First-principles data

Nb2Se (C2/m), (20-1) surface, ending in Se over Nb and Nb by r²SCAN => work function 3.93 eV
Al3PdNiCoZr3 (P-6), (11-21) surface plane, top layer CoPd, then Zr by r²SCAN => work function 4.05 eV
Co3Mn (P-6m2), (0001) surface plane, top layer Co, then Co and Mn by r²SCAN => work function 4.81 eV
LaMgPd2Ge2 (P-3m1), (0001) surface, ending in La over Ge by r²SCAN => work function 3.01 eV
Rh2As (Fm-3m), (100) surface, ending in As over 2 Rh by r²SCAN => work function 4.60 eV
413 MAX phase Ti4AlN3, (10-11) surface plane, top layer N (out of TiN), then N, Ti, Ti (out of TiN) and Ti by r²SCAN => work function 4.47 eV
Sc3IrGa3Si2 (P-62m), (0001) surface, ending in Sc3Ir over Ga3Si2 by r²SCAN => work function 4.08 eV
Sn5La2 (Cmmm), (171) surface plane, top layer Sn5La2, then Sn5La2 by r²SCAN => work function 3.52 eV
AlPtMn (P63/mmc), (10-11) surface plane, top layer Al, then Pt by r²SCAN => work function 4.36 eV
L10 manganese aluminum, (001) surface plane, top layer Al, then Mn by r²SCAN => work function 4.34 eV
Al8Ni2Ca (Pbam), (110) surface plane, top layer 3 Al, then Al by r²SCAN => work function 4.25 eV
Al10Au5Gd2Si2 (I4/mmm), (105) surface plane, top layer Gd, then Al by r²SCAN => work function 3.91 eV
Y3Mg3Ir2Pt (P-62m), (11-20) surface, ending in half a plane of Mg over 2 Y by r²SCAN => work function 2.90 eV
RhMgGd4 (F-43m), (110) surface plane, top layer Mg, then Rh, 5 Gd and Gd6Mg2Rh2 by r²SCAN => work function 3.29 eV
Al3Ca2Si4 (Cmc21), (101) surface plane, top layer a half-occupied layer of Ca, then Si by r²SCAN => work function 3.81 eV
ZnFeSc2C (P4/mmm), (001) surface plane, top layer a half-occupied layer of FeZn, then Sc2C by r²SCAN => work function 3.87 eV